MgZr5Al3 in P63/mcm, No. 193 by r2SCAN -> bulk modulus 101 GPa